Computed values

[r2SCAN+rVV10] Ac5SbSe4 (R-3m, #166): mean binding energy of F in the voids = 5.67 eV per atom, swelling on filling with F = 4.6 %, energy above rivals once filled with F = 67 meV per atom, mean binding energy of the F that fills it = 5.67 eV, size of the change of volume for each F atom added = 7.5 Å³, F atoms taken up per formula unit = 2